Computed values

At the rVV10 level, cubic RuTi3 in Fm-3m (remark: doubtful) shows a ΔE (vs. Immm phase) of 115.5 meV atom⁻¹.

At the DFT-r2SCAN level, tetragonal CaO2 in I41/amd shows a ΔE (vs. Immm phase) of 810.9 meV atom⁻¹.

According to RPA@r2SCAN, hexagonal GaO in P63mc has a ΔE (vs. Immm phase) of 662.5 meV atom⁻¹.

At the AM05 level, LaO2 in Amm2 (remark: doubtful: it includes the strain energy of another functional's geometry) shows a ΔE (vs. Immm phase) of 0.67 meV atom⁻¹.

According to PET-OMAD-S (machine-learned potential), cubic Mo3Ti in Fm-3m has a ΔE (vs. Immm phase) of 23.20 meV atom⁻¹.